Computed values

PtCo3Si4 (space group Amm2), +0.5% (010) biaxial strain | PBE | density of states within about 0.2 eV of the Fermi energy: 0.468 states/eV per atom | spin polarization near the Fermi level: -35.91 % | largest local magnetic moment (spin contribution): 0.592 μ_B